Simulation summary

At the HSEsol level, scheelite-type SrWO$_{4}$ shows a maximum Gamma-point phonon wavenumber with the LO-TO correction of 965 cm^-1.
At the B3LYP level, zinc-blende CuCl shows a maximum Gamma-point phonon wavenumber with the LO-TO correction of 184 cm^-1 and a LO phonon frequency at Γ of 184 cm^-1. Measurements on it find a zone-centre LO phonon of 25.9 meV.
According to HSE06+D3, rock-salt RbI in Fm-3m has a maximum Gamma-point phonon wavenumber with the LO-TO correction of 110 cm^-1 and a LO phonon frequency at Γ of 110 cm^-1. Measurements on it find a zone-centre LO phonon of 103 cm⁻¹ (infrared reflectivity oscillator fit).
According to r²SCAN+D3, monoclinic perovskite BiMnO$_{3}$ in C2/c (remark: the same as without the splitting, since it is a metal in r²SCAN+D3) has a maximum Gamma-point phonon wavenumber with the LO-TO correction of 557 cm^-1.
According to HSEsol, ferroelectric NaNO$_{2}$ has a maximum Gamma-point phonon wavenumber with the LO-TO correction of 1501 cm^-1.
At the PBE+D3 level, rock-salt NaCl in Fm-3m shows a maximum Gamma-point phonon wavenumber with the LO-TO correction of 263 cm^-1 and a LO phonon frequency at Γ of 263 cm^-1. When NaCl (Fm-3m) is measured, the zone-centre LO phonon is 260 cm⁻¹ (at 77 or 295 K).
At the r²SCAN+rVV10 level, c-ZrO$_{2}$ shows a maximum Gamma-point phonon wavenumber with the LO-TO correction of 671 cm^-1 and a LO phonon frequency at Γ of 671 cm^-1. In experiments on ZrO2 (Fm-3m), the zone-centre LO phonon is 680 cm⁻¹ (fluorite).
At the revPBE level, GdFeO3 in Pnma shows a maximum Gamma-point phonon wavenumber with the LO-TO correction of 534 cm^-1.
At the HSE06+D3 level, rock-salt RbF in Fm$\bar{3}$m shows a maximum Gamma-point phonon wavenumber with the LO-TO correction of 282 cm^-1 and a LO phonon frequency at Γ of 282 cm^-1. In the lab, it shows a zone-centre LO phonon of 286 cm⁻¹ (NaCl structure, 80 K, inelastic neutron scattering).
According to r²SCANh, Rb2ZrF6 in P-3m1 has a maximum Gamma-point phonon wavenumber with the LO-TO correction of 589 cm^-1.
According to vdW-DF3-opt2, Ti2InC in P63/mmc (remark: the same as without the splitting, since it is a metal in vdW-DF3-opt2) has a maximum Gamma-point phonon wavenumber with the LO-TO correction of 638 cm^-1.
At the optB86b-vdW level, rock-salt CrN in Fm$\bar{3}$m (remark: the same as without the splitting, since it is a metal in optB86b-vdW) shows a maximum Gamma-point phonon wavenumber with the LO-TO correction of 545 cm^-1.
At the HSE06+D3 level, HoPO4 in I41/amd shows a maximum Gamma-point phonon wavenumber with the LO-TO correction of 1223 cm^-1.
At the AM05 level, rock-salt AgF in Fm-3m (remark: the same as without the splitting, since it is a metal in AM05) shows a maximum Gamma-point phonon wavenumber with the LO-TO correction of 174 cm^-1. When it is measured, the zone-centre LO phonon is 9.6 THz (NaCl structure).
At the r²SCAN+D4 level, Li$_{3}$NiCoMnO$_{6}$ in C2 (remark: with HSE06's ε∞) shows a maximum Gamma-point phonon wavenumber with the LO-TO correction of 709 cm^-1.
According to HSE, gamma-CuI has a maximum Gamma-point phonon wavenumber with the LO-TO correction of 141 cm^-1 and a LO phonon frequency at Γ of 141 cm^-1. Measurements on CuI (F-43m) find a zone-centre LO phonon of 18.7 meV (zincblende, 4 K).